Calculated properties

compound	case	theory	remark	result
sinoite (disilicon dinitride oxide)	interstitial Co atom	r2SCAN	-	Bader charge of the Co atom (defect charge +2) 1.29 e; Bader charge of the Co atom (defect charge +1) 0.75 e; Bader charge of the Co atom (defect charge 0) 0.23 e; Bader charge of the Co atom (defect charge -2) -0.59 e; Bader charge of the Co atom (defect charge -3) -0.84 e
corundum-type gallium oxide	interstitial Co atom	r2SCAN	this charge state isn't settled	Bader charge of the Co atom (defect charge +2) 1.26 e